Computed values

- NbVO4 (F222): DFT (PBEsol) (remark: doubtful: it includes the strain energy of another functional's geometry) excess enthalpy over a mechanical mixture of I41/amd NbO2 and I41/amd VO2 -22.52 meV atom⁻¹